Simulation summary

When trigonal Zn7CaO8 (P3m1, #156) is calculated with vdW-DF-cx, the mean electron effective mass is 0.20 electron masses.
When triclinic C16H16N2Se4 (P-1, #2) is calculated with r²SCAN+D3(BJ)+SOC (remark: doubtful), the mean electron effective mass is 2.43 electron masses.
When orthorhombic NbCs3O4 (Imm2, #44) (ε_biax = +1.5% in the (001) plane, all other strains zero) is calculated with r²SCAN, the mean electron effective mass is 0.55 electron masses.
When orthorhombic CdK2GeSe3S (Cmm2, #35) is calculated with r²SCAN, the mean electron effective mass is 0.50 electron masses.